Computed values

SCAN+rVV10 gives PdInSn4 (P4/mmm) a formation energy of -0.13 eV/atom. PBEsol predicts that Co3NiAl2 (Cm) ((100)-plane biaxial strain: -1.6%) has a density of states within about 0.2 eV of the Fermi level of 1.101 states/eV per atom, a spin polarisation near the Fermi level of -34.04 %, a largest spin moment on one atom of 0.894 μB, an energy relative to the unstrained cell of 1.749 meV/atom and a mean in-plane stress, positive in tension of -1.768 GPa.